magnesium aluminium oxide spinel (Fd-3m), chromium incorporated on the magnesium sublattice | DFT (r2SCAN) | Bader charge of the Cr atom in charge state +4 2.23 e | Bader charge of the Cr atom in charge state +3 2.14 e | Bader charge of the Cr atom in charge state +2 2.03 e | Bader charge of the Cr atom in charge state +1 1.84 e | Bader charge of the Cr atom in charge state 0 1.45 e | Bader charge of the Cr atom in charge state -1 0.89 e